r2SCAN+D3(BJ) predicts that SbGaNAs [Pm] (remark: doubtful: it includes the strain energy of another functional's geometry) has a formation energy of 0.10 eV atom⁻¹.